First-principles data

Formula & System & Method & Remark & E_TS relative to the separated reactants [eV] & Transition-state energy relative to the adsorbed state [eV] & ΔE_TS = E_TS(with inhibitor) − E_TS(without inhibitor), best site on each surface [eV] & Final-state energy with products adsorbed, relative to reactants at infinite separation [eV] & Overall reaction energy, separated reactants to separated products [eV] \\
\hline
amorphous SiO2 film surface with an areal OH density of 4.1/nm² & reaction Mo(CO)6 → Mo(CO)5* + CO at a full inhibitor layer of 1,2,4-triazole (bound by triazole + OH* → C2H2N3* + H2O; 3.4 per nm²), lateral cell area: 1.45 nm² & r2SCAN+rVV10 & not checked against measurements; one patch of a glass that a learned potential made; the slab has a lower form & 1.19 & 1.80 & 0.81 & 0.97 & 1.13 \\